Simulation summary

Within PBEsol on r2SCAN geometries, Al on Mo's site (1.0 Å outside the electrode's outer plane; nearest its centre are Al at 0.0 Å, O at 1.8 Å and O at 1.9 Å) in a stack of amorphous Al2O3 between Mo(110) electrodes with 6.2 more O per nm² (remark: atoms' shifts narrowly missed their lab check; one small model of the interface; the stack has a lower, rebuilt form) is found to have a defect-induced initial-state Al 2p core-level shift for one atom 3.6 Å from the defect center of -0.01 eV and a defect-induced initial-state O 1s core-level shift for one atom 3.7 Å from the defect center of -0.02 eV.
the reaction Ir(C2H4)2(Cp)* → Ir(C2H4)(Cp)* + C2H4* on Si-terminated IrSi(011) (axes b < a < c) was studied in harmonic transition-state theory on optB88-vdW//rev-vdW-DF2 (remark: the same calculation in rev-vdW-DF2 missed its lab check on barriers; the saddle has no imaginary mode on a rigid slab), where its log10 of the forward rate coefficient in s⁻¹ at 200 °C equals 8.8, its log10 of the forward rate coefficient in s⁻¹ at 300 °C equals 10.0, its log10 of the forward rate coefficient in s⁻¹ at 400 °C equals 10.9, its log10 of the reverse rate coefficient in s⁻¹ per surface site at 300 °C, for unit coverages of the reacting species equals -0.2 and its log10 γ at 300 °C, γ = reaction probability per gas-surface collision equals 0.0.
Within LAK ΔSCF on r2SCAN geometries, an O atom (neighbours In at 2.05 Å (which has 5 O), In at 2.06 Å (5 O), In at 2.16 Å (6 O); 2.6 Å from the defect) at an O vacancy (charge +2; the missing O was bonded to 4 In; nearest metals In at 2.3 Å, In at 2.4 Å, In at 2.5 Å, In at 2.8 Å and In at 3.0 Å) in amorphous oxide of In and Ga in the atomic ratio 2:1 (remark: not checked against measurements; a learned potential made the glass; without the cell's charged background, about 0.2 eV higher per unit of positive charge) is found to have an O 1s XPS binding energy shift vs. the mean over O atoms in the defect-free film of 0.63 eV.
Within r2SCAN+rVV10, monoclinic (P21/c) Hf0.5Zr0.5O2 with Sr on 3.12% of the cation sites, compensating vacancies on 1.56% of the O sites and uncompensated vacancies on 3.12% of the O sites (stress-free, one quasi-random Zr16Hf15SrO61 cell) is found to have an effective coordination of O atoms of 3.4 and a mean O bond length of 2.132 angstrom.
The Co_Ga defect in gallium nitride (GaN) (charge +1, spin 5/2, about C3v symmetry, nucleus: Ga with 4 N at 1.93 to 1.98 Å, 3.2 Å from the atom with the most spin, mean of 6 alike) was studied in DD-PBE0 on HSE06 geometries, where its CQ(⁶⁹Ga) equals 13.8 MHz and its net spin within the atom's Voronoi cell equals 0.011 electrons.
The (S_O–S_O) defect complex in monoclinic hafnium oxide (energetically preferred configuration in each charge state) was studied in DD-r2SCAN (remark: the supercell may bias an open shell's anisotropy; not checked against measurements), where its P_min (q = -1, EF at VBM), lowest principal value of the elastic dipole tensor Pij (P > 0 for expansion) equals 3.2 eV, its intermediate principal component of the defect elastic dipole in charge state -1, Fermi energy at the valence-band maximum, positive for a defect that expands the host equals 26.1 eV and its highest principal component of the elastic dipole tensor, P_max (charge state -1, Fermi level at the valence band maximum, positive for expansion of the host) equals 33.3 eV.
gaseous Mo(CH3)4Cl was studied in ωB97M-V//ωB97X-D3(BJ), where its 2S + 1 of the lowest-energy spin state equals 2.
Within CCSD(T)//ωB97X-D3(BJ), the reaction of W(OH)Cl5 with H2O to form W(OH)2Cl4 and HCl in the gas phase (remark: the same calculation in ωB97M-V missed its lab check on transition metals' reaction enthalpies) is found to have a ΔH of reaction at 298 K of -26.2 kJ/mol.
Within rev-vdW-DF2, SiH2Cl2* scission to SiHCl2* + H* over Ni-terminated δ-phase Ni2Si (100) (lattice axes b < a < c) carrying 2.9 preadsorbed CH2CHCH2 per nm² (1.05 nm² surface supercell) (remark: the layer rearranges into a higher form than its reference, and a lower one may exist) is found to have a TS Si···H distance (bond cleavage) of 1.95 angstrom, a ν‡ (magnitude of the imaginary frequency, fixed slab) of 177 1/cm, a Q_ads^TS (Bader, net) of -0.19 e and a ΔZPE‡ (forward) of -0.04 eV.
An O atom (bonded to 4 Zn at 1.96 to 2.08 Å) (the lower in coupling of 2 such) in amorphous oxide of In and Zn in the atomic ratio 1:5 (quenched sample no. 5, free of defects) was studied in r2SCAN meta-GGA (remark: such values missed their lab check; a learned potential made the glass), where its ¹⁷O quadrupole coupling constant (C_Q) equals -3.47 MHz and its quadrupolar asymmetry parameter ηQ equals 0.05.
Within r2SCAN meta-GGA, Ni3Sn4 [C2/m, No. 12] (Ni3Sn4-type structure, b < c < a setting, β = 105°, uniaxial tension along [100], all other stress components relaxed) is found to have a Young's modulus E in the linear elastic regime of 152 GPa.
An O atom (in C6H14O3V; bonded to V; accepting an H bond from O) of the adsorbed product of the step O-H* + VO(OiPr)3 → O-VO(OiPr)2* + iPrOH on α-Al2O3 (0001) (hydroxylated, bridging OH: 15.3 nm⁻²) (at a coverage of 0.73/nm²) was studied in r2SCAN on r2SCAN+rVV10 geometries (remark: the product may have lower forms; less sure, as electrons probably drifted into a level that the hole pulls down), where its QTAIM charge of O in the presence of the core hole, including the hole's charge equals -0.54 e and its screening electrons gained by the adsorbate with the core hole (Bader count, which overstates charge transfer) equals 0.33.
Within PW6B95-D3(BJ)//ωB97X-D3(BJ), the product-side complex along the gas-phase abstraction path from CoCl2 + SiCl3 to CoCl + SiCl4 (spin triplet) (remark: not checked against measurements) is found to have a 298 K enthalpy referenced to the isolated reactants of -137.9 kJ/mol.
Within HSE06 on r2SCAN geometries, heavily beryllium-doped GaP (F-43m, 1.5×10²¹ dopant atoms/cm³ on 6.25% of the gallium sites) (periodic neutral impurities, r2SCAN lattice of the undoped host, spin-orbit coupling neglected) (remark: this method missed its lab check) is found to have a rigid-band m*_opt of the dopant-free host at matched hole concentration of 0.475 mₑ and an unscreened plasma energy of the undoped host in the rigid-band approximation at the same hole concentration of 2.12 eV.
Within harmonic transition-state theory on RPBE//rev-vdW-DF2, the reaction SiH2I2* → SiH2I* + I* on Mo/Si-terminated tetragonal MoSi2(110) (remark: it probably has a faster way to split; further bonds break past the saddle) is found to have a log10 of the forward rate coefficient in s⁻¹ at 200 °C of 10.6, a log10 of the forward rate coefficient in s⁻¹ at 300 °C of 10.9, a log10 of the forward rate coefficient in s⁻¹ at 400 °C of 11.1, a log10 of the reverse rate coefficient in s⁻¹ per surface site at 300 °C, for unit coverages of the reacting species of 9.1 and a log10 γ at 300 °C, γ = reaction probability per gas-surface collision of 0.0.
Within r2SCAN with a full core hole, an O atom (neighbours Ga at 1.96 Å (which has 4 O), In at 2.22 Å (5 O), In at 2.27 Å (5 O), In at 2.30 Å (6 O); 2.42 Å from the defect) at an O vacancy (charge +2; the missing O was bonded to 4 In; nearest metals In at 2.2 Å, In at 2.4 Å, In at 2.6 Å, Ga at 2.7 Å and In at 2.8 Å) in amorphous phase of In-Ga-Zn-O with 2:3:1 cation stoichiometry (convolved with a 1 eV broadening function, energies calibrated on the observed peak of ZnO) (remark: such values missed their lab check; a learned potential made the glass) is found to have an O K-edge absorption threshold (taken at a cross-section of 0.25 Mb) of 531.98 eV, an O K-edge XAS centroid (528–548 eV) of 538.33 eV, an oxygen K-edge absorption peak energy (1st of 4 peaks) of 533.4 eV, an absorption peak position E_peak at the O K edge (peak 2 of 4) of 537.6 eV, a position of the 3rd of 4 oxygen K-edge X-ray absorption peaks of 543.7 eV and an O K-edge NEXAFS peak position (4th of 4) of 547.1 eV.
Within r2SCAN meta-GGA, an O atom (bonded to 3 In and 1 Ga at 2.07 to 2.23 Å) in amorphous phase of In-Ga-Zn-O with 3:2:1 cation stoichiometry (quenched sample no. 8, free of defects) (remark: such values missed their lab check; a learned potential made the glass; the sign means little, as η is near 1) is found to have a ¹⁷O quadrupole coupling constant (C_Q) of -2.14 MHz and a quadrupolar asymmetry parameter ηQ of 0.95.
A metal with a share of the trapped electrons at interstitial H (charge -1; with two electrons trapped on metals) in amorphous In-Ga-Zn oxide (In:Ga:Zn = 1:3:6) was studied in HSE06 on r2SCAN geometries (remark: such values missed their lab check; a learned potential made the glass; some sites may ionize in a larger cell; some sites include a lasting rearrangement of the glass; most sites are probably less stable than at charge +1), where its mean absolute ⁷¹Ga quadrupolar coupling constant C_Q over 11 sites where that atom is Ga equals 20.6 MHz, its ⁷¹Ga QCC magnitude (C_Q), min. of 11 sites where the metal is Ga equals 10.6 MHz, its ⁷¹Ga QCC magnitude (C_Q), max. of 11 sites where the metal is Ga equals 28.0 MHz and its 1σ spread in the absolute ⁷¹Ga quadrupole coupling constant C_Q across 11 sites where the atom is Ga equals 4.7 MHz.
Mn on W's site beside O on Se's site in free-standing monolayer 2H-WSe2 was studied in dielectric-dependent range-separated hybrid r2SCAN (remark: such values missed their lab check), where its (+/0) thermodynamic transition level above the valence band edge equals 0.42 eV, its (+/0) thermodynamic transition level below the conduction band edge equals 2.15 eV, its (+1/0) charge transition level relative to the vacuum level equals -5.34 eV, its (0/-) thermodynamic transition level above the valence band edge equals 1.55 eV, its (0/-) thermodynamic transition level below the conduction band edge equals 1.02 eV and its (0/-1) charge transition level relative to the vacuum level equals -4.21 eV.
Within r2SCAN+rVV10, a single Mg adatom on Ir(100) (remark: this method missed its lab check on metal adatoms) is found to have an adatom binding energy relative to the free atom (negative = bound) of -3.911 eV.
TS-2 of the water attack cleaving the Si–Si bond in SiH2(SiH3)-SiH3, a silicon cluster model, in aqueous solution (6 further explicit waters, in pure water, direct path with no adduct; at this point: H transfer) was studied in B3LYP-D4/C-PCM, where its interatomic distance r(Si-Si) for the bond to the departing group equals 4.084 angstrom and its magnitude of the imaginary wavenumber equals 544 1/cm.
An O atom (neighbours Ga at 1.82 Å (which has 4 O), Ga at 1.85 Å (3 O), Ga at 2.18 Å (5 O); 2.17 Å from the defect) at an O vacancy with one H 3.4 Å away (charge 0; as H on metal; the missing O was bonded to 3 Ga; the metals nearest to the vacant site are Ga at 2.2 Å, Ga at 2.4 Å, Ga at 2.6 Å, Ga at 3.1 Å and Ga at 3.3 Å) in Ga2O3 (amorphous) was studied in LAK on r2SCAN geometries (remark: a learned potential made the glass; this form is never the stable one in HSE06), where its s-projected atomic spin population (PAW sphere) equals 0.005 electrons and its p-electron spin moment of the atom within its PAW sphere equals 0.055 electrons.
gaseous SnCl4 (name: tin tetrachloride) was studied in G0W0@ωB97X-D3(BJ)//ωB97X-D3(BJ) (remark: not checked against measurements), where its binding energy of the occupied level numbered 2 from the HOMO, degenerate sets counted once equals 12.7 eV, its binding energy of the occupied level numbered 3 from the HOMO, degenerate sets counted once equals 12.9 eV, its binding energy of the occupied level numbered 4 from the HOMO, degenerate sets counted once equals 14.5 eV, its binding energy of the occupied level numbered 5 from the HOMO, degenerate sets counted once equals 17.6 eV, its binding energy of the occupied level numbered 6 from the HOMO, degenerate sets counted once equals 25.5 eV and its binding energy of the occupied level numbered 7 from the HOMO, degenerate sets counted once equals 26.5 eV.
Within r2SCAN meta-GGA, a Zn atom (bonded to 4 O; 3.92 Å from the defect) at an O vacancy with one H 2.5 Å away (charge -1; as H on metal; the missing O was bonded to 2 In and 1 Ga; the metals nearest to the vacant site are In at 1.4 Å, Ga at 1.6 Å, In at 2.2 Å, In at 3.2 Å and In at 3.5 Å) in amorphous In-Ga-Zn oxide (In:Ga:Zn = 10:1:1) (remark: such values missed their lab check; a learned potential made the glass; metals trap two of the electrons, and in HSE06 such forms are almost never as stable as charge +1) is found to have a C_Q(⁶⁷Zn) of 16.5 MHz and a quadrupolar asymmetry parameter ηQ of 0.29.
Within r2SCAN+rVV10//rev-vdW-DF2, the reaction of 3 MoI4, 13 SiCl4 and 8 H2, all gaseous, to give solid Mo3Si plus 12 SiCl3I and 16 HCl in the gas phase (remark: this method missed its lab check, putting depositions too far uphill) is found to have a ΔE_rxn (electronic) of 8.02 eV, a ΔG_rxn (200 °C, each gas at 1 bar) of 4.59 eV, a ΔG_rxn (300 °C, each gas at 1 bar) of 3.86 eV and a ΔG_rxn (400 °C, each gas at 1 bar) of 3.15 eV.
Within HSE06 hybrid DFT, the (F_O–F_O) defect complex in α-quartz germanium dioxide (charge +1, spin 1/2, about C1 symmetry, nucleus: O with 2 Ge at 1.73 to 1.74 Å, 1.73 Å from the atom with the most spin) (remark: this charge is never the stable one) is found to have a Fermi contact hyperfine coupling a_iso of ¹⁷O of -136 MHz, an electron–nuclear dipolar coupling constant T for ¹⁷O (A∥ = A_iso + 2T) of -10.4 MHz, an e²qQ/h for ¹⁷O of -9.04 MHz, an electric field gradient asymmetry parameter of 0.07, a net spin within the atom's Voronoi cell of 0.068 electrons and a s-projected spin magnetization within the atom's PAW sphere of 0.015 electrons.
An O atom (bonded to 1 In and 3 Zn; 2.56 Å from the defect) at an O vacancy with one H 2.2 Å away (charge -1; as H on metal; the missing O was bonded to 1 In and 3 Zn; the metals nearest to the vacant site are Zn at 1.6 Å, In at 1.9 Å, Zn at 2.1 Å, Zn at 2.2 Å and Zn at 3.2 Å) in amorphous oxide of In and Zn in the atomic ratio 1:3 was studied in LAK on r2SCAN geometries (remark: such values missed their lab check; a learned potential made the glass; the structure isn't a minimum in HSE06; it may ionize in a larger cell; metals trap two of the electrons, and in HSE06 such forms are almost never as stable as charge +1; the sign means little, as η is near 1), where its ¹⁷O quadrupole coupling constant (C_Q) equals 1.76 MHz.
The (Si_Hf–Ta_Hf) defect complex in HZO (HfZrO4) [Pc, No. 7] (polar orthorhombic phase, Hf and Zr in alternate (001) planes, charge 0, spin 1/2, about C1 symmetry, nucleus: Zr with 7 O at 2.06 to 2.26 Å, 3.35 Å from the atom with the most spin) was studied in HSE06 hybrid DFT (remark: hardly checked against measurements for such a metal; this charge is never the stable one; the isotropic part lacks core polarization), where its Zr-91 spin-dipolar hyperfine constant A_dip (A∥ = A_iso + 2A_dip) equals -0.77 MHz.
the reaction of H3PO4 with Si(OH)3–OSi(OSiH3)3 (model compound for SiO2) that cleaves the Si–O linkage in aqueous solution (3 added explicit waters, c(etchant) = 1 mol/L, associative path instead of the lowest path located) was studied in LC-ωPBE-D3(BJ)/SMD//B3LYP-D4 (remark: this method missed its lab check), where its overall free-energy barrier ΔG‡ (25 °C, largest climb from the reactants or any earlier minimum) equals 67.6 kJ/mol.
the dissociation step *CCO → *CO + *C on the (110) facet of RuAl terminated by both Al and Ru was studied in r2SCAN+rVV10//rev-vdW-DF2 (remark: not checked against measurements; the slab's lower magnetic state isn't used), where its ΔrE for separately adsorbed species equals -1.29 eV.
Within PBE0-D3(BJ)//ωB97X-D3(BJ), the gas-phase abstraction Rh(EtCp)(chd) + OH → Rh(cyclo[C(CHCH3)CHCHCHCH])(chd) + H2O (chd: 1,3-cyclohexadiene) (remark: the same calculation in ωB97M-V missed its lab check on activation energies; a lower saddle may exist) is found to have a 298 K activation enthalpy for the doublet channel measured from the separated-reactant asymptote of -19.2 kJ/mol.
Within DFT (PBEsol), Ge on Mo's site at the ⟨100⟩ edge dislocation in Mo [Im-3m] (Burgers vector ⟨100⟩, line along ⟨011⟩, glide plane (011), one defect per 8.9 Å of line) (remark: the same calculation in r2SCAN missed its lab check in other metals) is found to have a defect–dislocation binding energy, positive for attraction of 1.51 eV.